Simulation summary

According to PBEsol+DMFT, Ni2LaPO (space group Cmcm) has a largest long-lived d-shell local moment in the paramagnetic state of 0.103 Bohr magnetons, an instantaneous d-shell moment (maximum over sites) of 1.016 Bohr magnetons and a quasiparticle mass enhancement of 1.384.

According to PET-OMat-S (machine-learned potential), CV2 (space group P-3m1) (+2% uniaxial strain along [0001]) has a minimum optical phonon frequency ω_min at the Γ point (imaginary modes negative) of 223.4 1/cm.

According to r²SCAN, InSc2Y2N5 (space group Immm) has a me* of 0.35 m0.

At the optPBE-vdW level, V2TiMo3C6 (space group P3m1) shows an average volume per atom of 10.0 Å³/atom.

At the GGA-PBEsol level, In3CuLa4 (space group Pmm2) (+0.5% uniaxial strain along [010]) shows a calculated bandgap of 0.00 eV.

According to r²SCAN, MgMoN2 (space group P63/mmc) has a Voigt–Reuss–Hill shear modulus of 203.7 GPa, a Hill-averaged Young's modulus of 487.0 GPa, an elastic tensor component C11 of 575.5 GPa, an elastic tensor component C12 of 167.7 GPa and an elastic tensor component C13 of 89.71 GPa.

According to GGA-PBEsol, Sr5BaS2Se4 (space group C2/m) has a bulk modulus of 47 GPa.

According to GGA-PBEsol, ThOsH6 (space group R-3m) has a formation energy of -0.45 eV per atom.